{"compound": "rhombohedral Zr6W", "space_group": "R-3", "method": "PET-OMAD-S (machine-learned potential)", "cell volume per atom [Å³/atom]": 21.0}